formula; space group; case; theory; remark; result
AlH(CH3) adsorbed on the Cp-precovered, Al/Ni-terminated NiAl(110) surface (3.7 Cp/nm²); -; simulation cell of 1.64 nm² in the surface plane; r²SCAN+rVV10//rev-vdW-DF2; "the same calculation in rev-vdW-DF2 missed its lab check on clean surfaces; the clean surface's cell may differ in width"; coverage-induced change in adsorption energy from the clean surface (positive if weaker) 0.66 eV
orthorhombic PbZrO3; Pbam, no. 55; interstitial cobalt (Co(i)); DFT-r2SCAN; a lower state may be missing; "N_unpaired (q = +5) 2; N_unpaired (q = +3) 2; N_unpaired (q = +2) 1; N_unpaired (q = +1) 2; N_unpaired (q = 0) 1; N_unpaired (q = -1) 0.0"
outward N diffusion at ScSi(010) (Sc-terminated); -; axes c < a < b, the most weakly bound atom of an adsorbed layer of 10.3 N atoms/nm² (6 per cell), with the others left on the surface, from its most stable site up to 2.15 Å deep to that on the surface; rev-vdW-DF2; not checked against measurements; "overall energy barrier without zero-point correction 1.37 eV; zero-point energy (ZPE) contribution to the activation barrier -0.03 eV; kinetic prefactor (300 °C) 7.3e+12 s⁻¹"
OH on Se's site in free-standing monolayer GeSe (puckered); -; -; r²SCAN+rVV10; "a lower bound, as the guest's own compounds aren't counted; not checked against measurements"; "zero-charge formation energy under germanium-rich conditions, with oxygen from O2 gas and hydrogen from H2 gas -1.02 eV; zero-charge formation energy under selenium-rich conditions, with oxygen from O2 gas and hydrogen from H2 gas -0.85 eV"
amorphous In-Zn oxide (In:Zn = 1:2); -; "Zn atom (bonded to 4 O; to 5 O without the defect; 3.80 Å from the defect) at interstitial H (charge -1; as a hydroxyl; nearest metals Zn at 2.4 Å, Zn at 2.4 Å, Zn at 2.4 Å, Zn at 2.4 Å and In at 2.5 Å)"; DFT-r2SCAN; "not checked against measurements; a learned potential made the glass; it may ionize in a larger cell; metals trap two of the electrons, and in HSE06 such forms are almost never as stable as charge +1; without the cell's charged background, about 0.2 eV higher per unit of positive charge; with the core hole its sign may differ"; "ΔEB(Zn 1s, initial state) with respect to the pristine-film Zn average 0.03 eV; Zn 1s binding energy shift in the initial-state approximation, relative to the same atom without the defect 0.19 eV"
bare rutile TiO2(110); -; ordered monolayer of the thiol C12H23F3S (R-SH → RS* + H*, R = 12,12,12-trifluorododecyl, H* on a surface anion), 3.92 molecules per nm², 3 per cell; optB88-vdW on rev-vdW-DF2 geometries; "this kind of calculation missed its lab check; sensitive to the slab's thickness; such changes were mostly too negative; not every molecule is bonded to the surface; protons moved, so the layer isn't quite the equation's product"; ΔWF upon coating (vacuum-level offset, band bending not included) 1.27 eV
gas-phase ligand-exchange reaction SiCl(CH2CH3)2(CH3) + Zn(C2H5)2 → SiCl(CH2CH3)3 + Zn(C2H5)(CH3); -; -; transition-state theory with Eckart tunneling on ωB97M-V//ωB97X-D3(BJ); "not checked against measurements; a lower saddle may exist"; "log₁₀[k∞(100 °C)/(cm³ molec⁻¹ s⁻¹)] -42.1; log₁₀[k∞(200 °C)/(cm³ molec⁻¹ s⁻¹)] -36.8; log₁₀[k∞(300 °C)/(cm³ molec⁻¹ s⁻¹)] -33.4; log₁₀[k∞(400 °C)/(cm³ molec⁻¹ s⁻¹)] -31.0"
CH3 adsorbed at 5.7 Cl nm⁻² precoverage on the Ni-terminated δ-Ni2Si(100) surface (axes b<a<c); -; simulation cell of 1.05 nm² in the surface plane; rev-vdW-DF2; -; "q_ads (Bader) -0.50 e; ΔWF on adsorption -0.29 eV; largest harmonic frequency of the adsorbed species 3038 cm⁻¹"
otherwise H-covered Si(110); -; "band of the symmetric B-Cl stretch of Cl bonded to B (mixed with the motion of the slab's own bonds; Si-B stretch of B bonded to two Cl and Si; the lower in wavenumber of 2 such; one mode per cell) at the reacting site after the step BCl3(g) → BCl2* + Cl* (at two bonded surface atoms (bare Si and bare Si)), 1.3 nm² cell"; DFT-PBEsol; the product may have lower forms; d_avg of the bonds involved in the stretching mode 1.746 Å
nitrogen at the coincidence interface joining Mo(110) to a graphene bilayer; -; one solute atom per 1.12 nm², matched at 16:22 surface cells, rotated by 6.2°, graphene strained by -0.1% and -2.6%; r²SCAN+rVV10; "the same calculation in r2SCAN missed its lab check; an idealized interface, with no sites tried inside the graphene; may not be fully relaxed"; "Rice-Wang embrittlement energy per solute atom, signed negative for embrittlers and positive for cohesion enhancers, solute ending up on the Mo fracture surface -0.87 eV; change in ideal work of separation per area, solute remaining on the Mo surface -0.12 J m⁻²"
amorphous Ga-Zn oxide (Ga:Zn = 1:5); -; "Ga atom (bonded to 4 O; 3.57 Å from the defect) at an O vacancy (charge +2; the missing O was bonded to 4 Zn; nearest metals Zn at 2.0 Å, Zn at 2.2 Å, Zn at 2.6 Å, Zn at 2.9 Å and Zn at 3.3 Å)"; DFT-r2SCAN; "such values missed their lab check; a learned potential made the glass"; "C_Q(⁷¹Ga) 15.1 MHz; EFG tensor asymmetry 0.75"
β-Si3N4; P63/m; H on N's site, 2c (on the threefold axis) N site, charge -2, H relaxed off the site, like an interstitial beside a vacancy; DFT-r2SCAN; -; "distance r(H–Si) to the nearest Si (counting atoms neighbouring H or its initial position) 1.58 Å; H–Si stretching force constant for the nearest Si among the neighbors of H and of its initial site 6.6 eV/Å²; interatomic distance from H to its 2nd nearest Si among the neighbours of H and of its original site 1.67 Å; H–Si stretching force constant for the 2nd nearest Si atom among the neighbors of H and of its initial site 1.9 eV/Å²; distance r(H–N) to the nearest N (counting atoms neighbouring H or its initial position) 2.16 Å; H–N stretching force constant for the nearest N among the neighbors of H and of its initial site 3.7 eV/Å²"